Calculated properties

RuO adsorbed on Ru(0001) precovered with 5.9 N per nm², 1.02 nm² cell by optB88-vdW//rev-vdW-DF2 (remark: the same calculation in rev-vdW-DF2 missed its lab check on clean surfaces) => formation energy w.r.t. Ru(s) + H2O(g) + H2(g) 1.27 eV, adsorption energy relative to that on the clean surface (positive = destabilized) 0.18 eV